Q: What does HSE06 with spin–orbit coupling give for K2NiAs2 (No. 63)?
A: The undoped Seebeck coefficient (900 K) is -652 μV/K.

Task: estimate the r²SCAN result for SrBiO3 (No. 148).
Answer: electron Frohlich coupling 1.41, electron polaron binding 62 meV, electron polaron mass 0.48 m_e and mean longitudinal polar phonon 43 meV